Computed values

Ag4SbSe5 (I4/m) by DFT (r2SCAN) => imaginary part of the dielectric constant due to interband transitions at 3 eV 11, imaginary part of the dielectric constant due to interband transitions at 5 eV 8.0
CoPt2Cu (Cmmm) by DFT (r2SCAN) => formation energy -0.14 eV/atom
orthorhombic Y$_6$CoRh$_5$ (Cmmm) by DFT (r2SCAN) => DOS at the Fermi level 0.33 per eV per atom
cubic ZrCu$_4$Ga (F$\bar{4}$3m) by DFT (r2SCAN) => real relative permittivity (n² − k²) at 633 nm -18, Im(ε) at 633 nm 35
monoclinic Zn$_4$(C$_2$O$_4$)(PO$_4$)$_2$·2H$_2$O (P2$_1$/c) by hybrid DFT (HSE06) => calculated smallest direct gap 5.38 eV, calculated energy gap including spin-orbit interaction 5.31 eV
K2Pd3As (R-3m) by DFT (r2SCAN) => Pd-4d N(E$_F$) per eV per Pd atom 0.23, As-4s N(E$_F$) per eV per As atom 0.002, As-4p N(E$_F$) per eV per As atom 0.44
Cs3Li2NpBr9 (P-3m1) by hybrid DFT (HSE06) => calculated smallest direct gap 2.44 eV
orthorhombic K$_3$AuSn$_4$ (Pmmn) by r2SCAN shifted to the HSE06 gap => static index of refraction (electronic only) 3.65, ε$_∞$ 13.3, optical constant n at 589 nm 3.23, long-wavelength birefringence 1.245, birefringence at 589 nm 0.700, photon energy at which the direct absorption coefficient reaches 1 μm⁻¹ 0.89 eV
orthorhombic Hf$_3$CuO (Cmcm) by DFT (r2SCAN) => elastic stiffness C11 285 GPa, elastic stiffness C12 127 GPa, elastic stiffness C13 103 GPa, elastic stiffness C22 254 GPa, elastic stiffness C23 115 GPa, elastic stiffness C33 298 GPa
orthorhombic MgPoO$_3$ (Pnma) by r2SCAN shifted to the HSE06 gap => photon energy at which the direct absorption coefficient reaches 1 μm⁻¹ 4.30 eV, calculated absorption onset relative to the band gap 0.08 eV, photon energy at which the direct absorption coefficient reaches 10 μm⁻¹ 4.56 eV, α$_{direct}$ at λ = 589 nm 0.00 per μm, ideal solar cell efficiency η (thickness L = 0.5 μm, direct absorption) 0.0 %
monoclinic ordered Cs$_{0.2}$Na$_{0.8}$Br (C2/m) by r2SCAN + spin-orbit coupling => spin splitting ΔE$_{VB}$ 0.00 meV, VB spin-splitting coefficient α 0.00 eV Å, spin splitting Δ$_{CB}$ 0.00 meV, spin-splitting coefficient α$_{CB}$ 0.00 eV Å
orthorhombic VFe$_4$Ni$_3$ (Immm) by DFT (r2SCAN) => V-3d N(E$_F$) per eV per V atom 0.68, Fe-3d N(E$_F$) per eV per Fe atom 0.37, Ni-3d N(E$_F$) per eV per Ni atom 0.31
monoclinic ScHf$_5$P$_6$ (C2/m) by DFT (r2SCAN) => ω$_p$ 5.65 eV, rms Fermi velocity ⟨v_F²⟩^(1/2) 7.74 ×10⁵ m/s, figure of merit ρ$_{0λ}$ 12.5 ×10⁻¹⁶ Ω m², lowest plasma frequency ω$_p$ 5.12 eV, ħω_p (max) 5.92 eV, ρλ product along the best axis 11.4 ×10⁻¹⁶ Ω m²
monoclinic CsAuTe$_3$ (C2/c) by r2SCAN+rVV10 => elastic stiffness C46 3.2 GPa
monoclinic ordered Sr$_{1.5}$Ca$_{3.5}$Au$_2$ (C2/m) by DFT (r2SCAN) => ω$_p$ 2.41 eV, rms Fermi velocity ⟨v_F²⟩^(1/2) 3.05 ×10⁵ m/s, figure of merit ρ$_{0λ}$ 28.0 ×10⁻¹⁶ Ω m², lowest plasma frequency ω$_p$ 1.93 eV, ħω_p (max) 2.72 eV, ρλ product along the best axis 23.5 ×10⁻¹⁶ Ω m²
SrCaNi4 (F-43m) by DFT (r2SCAN) => T$_C$ 61 K, mean-field transition temperature T$_{MF}$ 67 K, Curie–Weiss θ 67 K, magnon bandwidth 270 meV